{"formula": "amorphous In-Zn oxide (In:Zn = 5:1)", "case": "In atom (bonded to 5 O; 2.57 Å from the defect) at an O vacancy (charge +2; the missing O was bonded to 3 In and 1 Zn; nearest metals Zn at 2.1 Å, In at 2.4 Å, In at 2.5 Å, In at 2.6 Å and In at 3.1 Å)", "xc": "LAK on r2SCAN geometries", "remark": "such values missed their lab check, which had only other elements; a learned potential made the glass; the sign means little, as η is near 1", "C_Q(¹¹⁵In) [MHz]": 166}
{"formula": "c-silicon", "case": "Li-Au pair (Li_i–Au_Si), charge 0, spin 1, about C3v symmetry, nucleus: Si with 3 Si at 2.33 Å and 1 Au at 2.36 Å, 2.36 Å from the atom with the most spin", "xc": "HSE", "remark": "the ground state is unsure; rough, as it's sensitive to the k-mesh; the isotropic part lacks core polarization", "²⁹Si principal hyperfine coupling constant (smallest in magnitude) [MHz]": 16.8, "²⁹Si principal hyperfine coupling constant (intermediate in magnitude) [MHz]": 16.8, "²⁹Si A-tensor eigenvalue of greatest magnitude [MHz]": 19.4}
{"formula": "Al-doped GaAs (F-43m, 6.9×10²⁰ cm⁻³, 3.12% of Ga sites substituted)", "case": "non-SOC calculation, ordered array of neutral impurities, host at its undoped r2SCAN lattice constants", "xc": "HSE06 on r2SCAN geometries", "remark": "not checked against measurements", "M_rms·V_cell for dopant scattering of electrons (q = 0.96 Å⁻¹, states 0.42 eV from E_c) [eV Å³]": 26}
{"formula": "cubic diamond (carbon)", "case": "C-Al pair (C_i–Al_C), charge -2, spin 1/2, about Cs symmetry, nucleus: C with 4 C at 1.43 to 1.60 Å, 2.25 Å from the atom with the most spin, mean of 2 alike", "xc": "HSE", "¹³C hyperfine tensor eigenvalue with the smallest absolute value [MHz]": 31.4, "intermediate-magnitude principal value of the ¹³C hyperfine tensor [MHz]": 32.0, "principal ¹³C hyperfine coupling constant of largest magnitude [MHz]": 41.6, "core-polarization contribution to the ¹³C isotropic hyperfine coupling constant [MHz]": -2.42}